r2SCAN predicts that As1 S3 Si2 Zr3 in Pmmn, orthorhombic has a G-modulus of 76 GPa and a Young's modulus of elasticity of 190 GPa.
r2SCAN gives As3 B1 Ga2 in Cc, monoclinic a G-modulus of 65 GPa and a Young's modulus of elasticity of 156 GPa.
r2SCAN+rVV10 gives In1 Sb1 Te3 in Pnma, orthorhombic a G-modulus of 10 GPa and a Young's modulus of elasticity of 27 GPa.
r2SCAN predicts that Cl4 Gd1 La3 O4 in Pmm2, orthorhombic has a G-modulus of 37 GPa and a Young's modulus of elasticity of 95 GPa.